With DFT (r2SCAN), we obtain for Mn2Ge (P4/nmm) an atomic volume of 14.7 A^3/atom.